DFT results

Within LAK on r2SCAN geometries, an O atom (bonded to 1 In, 2 Ga and 1 Zn at 1.87 to 2.28 Å) in amorphous In-Ga-Zn oxide (In:Ga:Zn = 1:3:6) (defect-free, quenched sample 6) (remark: such values missed their lab check; a learned potential made the glass) is found to have a ¹⁷O quadrupole coupling C_Q (eQV_zz/h) of -1.59 MHz.